Computed values

At the LAK on r2SCAN geometries level, an In atom (bonded to 5 O; 2.78 Å from the defect) at interstitial H (charge -1; as a hydroxyl; nearest metals In at 2.6 Å, Ga at 2.6 Å, In at 2.8 Å, In at 2.8 Å and In at 3.1 Å) in amorphous In-Ga oxide (In:Ga = 3:1) (remark: such values missed their lab check, which had only other elements; a learned potential made the glass; it may ionize in a larger cell; metals trap two of the electrons, and in HSE06 such forms are almost never as stable as charge +1; includes a lasting rearrangement of the glass; the sign means little, as η is near 1) shows a quadrupole coupling C_Q of ¹¹⁵In of 140 MHz. According to DFT-r2SCAN, Si on As's site next to interstitial H in zinc-blende GaAs (F-43m) (charge 0, nearly C3v symmetry, local vibrational mode: the 5th highest of 6, a bend or wag of H across its bonds to Si and Ga) has a harmonic wavenumber of 313 cm-1. At the transition-state theory on RPBE//r2SCAN+rVV10 level, the reaction Ge2H6(g) → Ge2H5* + H* (dissociative adsorption) at the two atoms of one dimer (bare Ge and bare Ge) on otherwise H-covered Si(001)-2×1 (2.36 nm² cell) (remark: r2SCAN+rVV10 missed its lab check on barriers) shows a log10 of the rate of crossing the barrier in s⁻¹ (from the gas at 1 Torr, per free site, 400 °C) of -3.5, a log10 of the rate of crossing the barrier in s⁻¹ (from the gas at 1 Torr, per free site, 600 °C) of -2.3, a log10 of the rate of crossing the barrier in s⁻¹ (from the gas at 1 Torr, per free site, 800 °C) of -1.5 and a log10 of the rate of crossing the barrier in s⁻¹ (from the gas at 1 Torr, per free site, 1000 °C) of -0.9. According to ωB97X-D3(BJ), gaseous Zn(OtBu)⁺ (singlet, cation of: (tert-butoxo)zinc) (remark: the ion is at best metastable) has a Hirshfeld charge on the Zn atom of 0.94 e and a Hirshfeld charge on the tert-butoxo ligand of 0.06 e. According to optB86b-vdW on r2SCAN geometries, Ag at the Ti position in titanium diboride (TiB2) (No. 191) (rich limits set by the pure elements or spontaneous vacancies, ignoring other compounds) (remark: not checked against measurements; may not be converged with the cell's size) has a solution energy (Ti-rich, Ag from bulk Ag) of 6.73 eV and a solution energy (B-rich, Ag from bulk Ag) of 3.44 eV. According to B3LYP-D4/C-PCM, the first transition state in the aqueous cleavage of the Si-O bond of Si(OSi(OH)3)2F-OSi(OH)3 (a cluster model of SiO2) by F⁻ (3 further explicit waters, etchant at 1 mol/L, associative path; at this point: Si-F forms) has a Si-O distance (bond to the leaving group) of 1.639 Å, a magnitude of the imaginary frequency of 157 cm-1, a Si-F distance (forming bond) of 2.080 Å and an angle between the forming bond and the bond to the leaving group of 85 degrees. At the DD-PBE0 on HSE06 geometries level, substitutional Zn paired with Cu in an interstitial position in silicon-I (charge +1, spin 1, about C3v symmetry, nucleus: Si with 4 Si at 2.35 Å, 3.83 Å from the atom with the most spin, mean of 3 alike) (remark: the ground state is unsure; probably depends on the cell's size) shows a net spin on the atom (in its Voronoi cell) of 0.029 electrons. At the r2SCAN+rVV10 level, the reaction Al* + F* + H(Me2amd)(g) → Al(Me2amd)* + HF(g) (Me2amd = N,N'-dimethylacetamidinate) at a top Al atom (originally bonded to 5 F) on fivefold-coordinated site on the α-AlF3 (01-12) surface (1.92 nm² cell) (remark: not checked against measurements) shows a reaction energy of the ligand's uptake of -0.99 eV.